First-principles data

## CoPdBr$_4$, 2D sheet
DFT (PBEsol) results
WF: 5.38 eV

## SnPb2S3 in I4/mmm, -1.5% uniaxial strain along [001]
DFT (LDA) results
volume: 23.7 Å³/atom

## Pb$_3$CdTe$_4$ in Imma, -0.8% biaxial strain in the (100) plane
PET-OMAD-S (machine-learned potential) results
volume: 31.4 Å³/atom

## V2HfCN2 in I4/mmm
SCAN results
D(E) averaged from about 0.2 eV below to about 0.2 eV above E$_F$: 0.693 states/eV per atom

## Sr2VReO6 in Fm-3m
AM05 results
net magnetic moment μ: 0.00 μB per atom

## Si3C in P3m1, at 6 GPa
GFN1-xTB (tight binding) results
remark: doubtful: it relaxed to a cell whose proportions differ from the given one's by over 8%
D(E) averaged from about 0.4 eV below to about 0.4 eV above E$_F$: 0.140 states/eV per atom

## HgBr in I4/mmm, +2.25% shear strain between [110] and [001]
HSE06@PBE results
remark: doubtful: the k-points may have missed a band edge, or a crossing of bands
computed E$_g$: 2.70 eV

## InGaP2 in P3m1, -0.8% biaxial strain in the (0001) plane
DFT (PBE) results
volume: 23.3 Å³/atom

## InLi$_3$O$_2$ in R-3m, at 7.5 GPa
DFT (PBE) results
volume: 14.0 Å³/atom

## SnReTe4 in P-6m2
rev-vdW-DF2 results
calculated density: 7.947 g cm⁻³
avg. NN distance r$_{NN}$: 2.895 Å
unit cell dimension a: 3.703 Å
c: 14.35 Å
Te-site bond length averaged over the 3 nearest neighbours: 2.895 Å

## PdInSn2 in P-3m1, +2.4% biaxial strain in the (10-10) plane
DFT (PBEsol) results
D(E) averaged from about 0.2 eV below to about 0.2 eV above E$_F$: 0.400 states/eV per atom
average Fermi velocity: 7.692 10⁵ m/s
elastic strain energy: 5.891 meV per atom
average in-plane stress (σ$_{xx}$ + σ$_{yy}$)/2 (tensile > 0): 2.101 GPa

## K$_2$Br$_3$ in R-3c, at 4 GPa
DFT (r2SCAN) results
volume: 29.1 Å³/atom

## InGaN2 in Cm, -1.6% uniaxial strain along [100]
GFN1-xTB (tight binding) results
elastic strain energy: 1.152 meV per atom
σ$_{uniaxial}$ (tensile > 0): -1.585 GPa

## Zn$_3$GeO$_4$ in R3m, +1.5% biaxial strain in the (0001) plane, other dimensions held
vdW-DF2 results
elastic strain energy: 4.617 meV per atom
average in-plane stress (σ$_{xx}$ + σ$_{yy}$)/2 (tensile > 0): 3.341 GPa

## Al$_5$PAs$_2$Sb$_2$ in R3m
DFT (LDA) results
computed minimum vertical band gap: 0.534 eV

## CuV$_2$O$_6$ in P-1, -1.5% biaxial strain in the (010) plane
DFT (PBEsol) results
remark: doubtful
out-of-plane strain ε$_⊥$ for the (010) orientation: -3.679 %